Computed values

CuHgSI in Pna21, (100) surface, 10.6 Å film / HSEsol / ionization potential 6.00 eV
RbLiPbCl6 (rubidium lithium lead chloride) in P312, (11-20)-oriented surface, 9.9 Å thick film / HSE06 / ionization potential 7.55 eV